Computed values

r2SCAN run on ordered Mg₀.₁₂₅Zn₀.₈₇₅O (P3m1, No. 156) finished: shear modulus = 43 GPa, elastic modulus = 117 GPa
r2SCAN+rVV10 run on MgIn6As4Se4 (F-43m) finished: shear modulus = 21 GPa, elastic modulus = 55 GPa
r2SCAN run on Rb₃Ca₂W₂O₈(AsO₄) (C2/c, No. 15) finished: shear modulus = 25 GPa, elastic modulus = 62 GPa
r2SCAN+rVV10 run on AgAlTe₂ (silver aluminum telluride) (P-4m2, No. 115) finished: shear modulus = 16 GPa, elastic modulus = 43 GPa
r2SCAN run on Li2HfPt2Au (P4/mmm) finished: shear modulus = 47.8 GPa, elastic modulus = 127 GPa
r2SCAN run on Ni3Ga3Al (R3m) finished: shear modulus = 52 GPa, elastic modulus = 141 GPa
r2SCAN run on Ti₃BeB₅ (R32, No. 155) finished: shear modulus = 242 GPa, elastic modulus = 541 GPa
r2SCAN run on Sc₃Hf₄Ir₄Pt₃Sb₇ (R3m, No. 160) finished: shear modulus = 70 GPa, elastic modulus = 181 GPa
PBEsol run on MnFeAl4N6 (R3m) finished: shear modulus = 93 GPa, elastic modulus = 243 GPa
LDA run on Sc3Zr5N8 (R-3m) finished: shear modulus = 172 GPa, elastic modulus = 424 GPa
r2SCAN run on VO₂ (vanadium dioxide) (I4/m, No. 87) finished: shear modulus = 43 GPa, elastic modulus = 113 GPa
r2SCAN run on Ga₂O₃ (gallium oxide) (Cmc2₁, No. 36) finished: shear modulus = 33 GPa, elastic modulus = 85 GPa [lab value: Ga2O3 (β, C2/m): shear modulus = 88 GPa (298 K, Voigt average of measured single-crystal stiffnesses), Young's modulus = 228 GPa (single crystal)]
r2SCAN run on B2 LaMg finished: shear modulus = 21 GPa, elastic modulus = 53 GPa
r2SCAN run on Mg₇Si₂B₁₀ (P-6m2, No. 187) finished: shear modulus = 90 GPa, elastic modulus = 217 GPa
r2SCAN run on Li₂HgGeSe₄ (P-42m, No. 111) finished: shear modulus = 15 GPa, elastic modulus = 39 GPa
r2SCAN run on Pa2U2C3 (C2/m) finished: shear modulus = 54 GPa, elastic modulus = 135 GPa
r2SCAN run on Cu5Te4 (P4mm) finished: shear modulus = 19 GPa, elastic modulus = 50 GPa
r2SCAN+rVV10 run on Cs₂PdI₂Cl₄ (I4/mmm, No. 139) finished: shear modulus = 11 GPa, elastic modulus = 28 GPa
r2SCAN+rVV10 run on W₃Si₄O₈S₆ (P-62m, No. 189) finished: shear modulus = 37 GPa, elastic modulus = 93 GPa
r2SCAN run on SrBi₂SnS₅ (P3m1, No. 156) finished: shear modulus = 17 GPa, elastic modulus = 43 GPa
r2SCAN run on GaP (gallium phosphide) (P6₃/mmc, No. 194) finished: shear modulus = 32 GPa, elastic modulus = 87 GPa [lab value: GaP (F-43m): shear modulus = 56.5 GPa, Young's modulus = 140 GPa]
r2SCAN+U run on SmBiV₂W₂O₁₂ (Pc, No. 7) finished: shear modulus = 84 GPa, elastic modulus = 210 GPa
r2SCAN run on V₃MoN₄ (P-6m2, No. 187) finished: shear modulus = 269 GPa, elastic modulus = 647 GPa
r2SCAN run on La₈LuSc₅Al₂O₂₄ (P-1, No. 2) finished: shear modulus = 86 GPa